First-principles data

formula & symmetry & system & method & remark & result \\
\hline
zinc-blende GaSb & F-43m & Mn substituting for Ga, 1 in 16 & DFT-r2SCAN & - & largest spin moment on one atom 4.224 μB \\
(010)-oriented CuGa2Pd3 surface & Ibam & thickness t = 6.6 Å & HSE12s & doubtful: it includes the strain energy of another functional's geometry & surface energy 1.06 J/m2 \\
IrCoGa2 & P4/mmm & (110) surface, 6.3 Å film & PBEsol+DMFT & - & largest lasting moment of a d shell in the paramagnet 0.752 μB; largest instantaneous moment of a d shell 1.538 μB; mass enhancement of the quasiparticles 2.111 \\
NiPS & Pca21 & (110) surface, 7.7 Å film & r2SCAN+rVV10 & - & surface energy 1.12 J/m2 \\
InSb (indium antimonide) & - & gold dopant on an indium site (AuIn), 1-in-16 replacement & BLYP & doubtful: it includes the strain energy of another functional's geometry & substitution energy 0.91 eV \\
(100)-oriented CuFSSr surface & P4/nmm & thickness t = 17.5 Å & DFT-HSE06 & - & electron affinity 1.74 eV \\
Nb4GaSb2 & I4/mcm & - & DFT-PBEsol & - & bulk modulus 137 GPa \\
Sc2Te3 & Fddd & - & HSEsol & - & calculated band gap 0.61 eV \\